DFT results

PBE+D3(BJ) run on Pt4S3Se3Te2 (space group Pm, #6) finished: mean distance between the platinum site and the 6 closest atoms = 2.587 Å